DFT results

Within DFT-PBEsol, LaBr2Cl (space group Pm) is found to have a mean distance from La to its 9 nearest neighbours of 3.033 Å.